## cubic Ga5La3O12 (Ia-3d), wavelength: 213, thickness: 1200, diameter: 40, bias: 3, gap: HSE06, bands: semilocal
HSE06, with r2SCAN's spin-orbit correction results
calculated band gap in the photodiode: 4.77 eV

## monoclinic Ga6GeAs4Se5 (C2), wavelength: 580, thickness: 500, diameter: 5, bias: 0, gap: HSE06, bands: semilocal
HSE06, with r2SCAN's spin-orbit correction results
calculated band gap in the photodiode: 1.44 eV

## α-GeSe, wavelength: 580, thickness: 500, diameter: 5, bias: 0, gap: HSE06, bands: semilocal
HSE06, with r2SCAN's spin-orbit correction results
calculated band gap in the photodiode: 1.41 eV

## monoclinic Sn3PbO8 (P2), wavelength: 355, thickness: 2000, diameter: 50, bias: 3, gap: HSE06, bands: semilocal, hole mobility: 12.7
HSE06, with r2SCAN's spin-orbit correction results
remark: with an input set by hand
calculated band gap in the photodiode: 2.27 eV

## monoclinic Sn2K2O3 (C2/m)
HSE06, with r2SCAN's spin-orbit correction results
calculated band gap in the photodiode: 1.73 eV

## monoclinic As2TeO8 (P21/c)
HSE06, with r2SCAN's spin-orbit correction results
calculated band gap in the photodiode: 3.42 eV

## monoclinic PtSiS3 (C2/m), wavelength: 355, thickness: 2000, diameter: 50, bias: 3, gap: HSE06, bands: semilocal, electron mobility: 300
HSE06, with r2SCAN's spin-orbit correction results
remark: with an input set by hand
calculated band gap in the photodiode: 2.65 eV

## hexagonal ordered GaSe0.75S0.25 (P63/mmc), wavelength: 405, thickness: 500, diameter: 20, bias: 1.2, gap: HSE06, bands: semilocal
HSE06, with r2SCAN's spin-orbit correction results
calculated band gap in the photodiode: 1.97 eV

## HgGaAlGeAs4 (I-4), wavelength: 940, thickness: 600, diameter: 5, bias: 1.2, gap: G0W0, bands: hse06
G₀W₀@r2SCAN, with r2SCAN's spin-orbit correction results
calculated band gap in the photodiode: 0.79 eV

## cubic ZrBaO3, wavelength: 243, thickness: 2000, diameter: 80, bias: 5, gap: HSE06, bands: semilocal
HSE06, with r2SCAN's spin-orbit correction results
calculated band gap in the photodiode: 4.68 eV

## monoclinic Ga2PbO5 (C2/c), wavelength: 355, thickness: 2000, diameter: 80, bias: 5, gap: HSE06, bands: semilocal, shift: 0.54
HSE06, with r2SCAN's spin-orbit correction and a shift set by hand results
remark: with an input set by hand
calculated band gap in the photodiode: 2.95 eV

## B1 BaO, wavelength: 248, thickness: 2000, diameter: 80, bias: 5, gap: HSE06, bands: semilocal, permittivity: 34
HSE06, with r2SCAN's spin-orbit correction results
remark: with an input set by hand
calculated band gap in the photodiode: 3.26 eV